Simulation summary

| compound | system | theory | remark | +7/+6 CTL referenced to the VBM of amorphous InGaZnO4 [eV] |
|---|---|---|---|---|
| N on O's site near the interface of amorphous SiO2 on amorphous InGaZnO4 | 3.0 Å into the amorphous InGaZnO4 from interface 1 | HISS | one site in one model; a metastable level in HSE06; includes a wider rearrangement of the stack; an unsure charge correction; its depth differs with its charge; the same calculation in HSE06 missed its lab check | 2.21 |